Calculated properties

With rev-vdW-DF2, we obtain for C₂In₄Sn (#160) (+1.5% biaxial strain in the (0001) plane) a strain perpendicular to the (0001) plane of -1.058 %.

Calculations on CuZr (#8) (+1% biaxial strain in the (010) plane) with PBEsol yield an average volume per atom of 17.1 Å3/atom.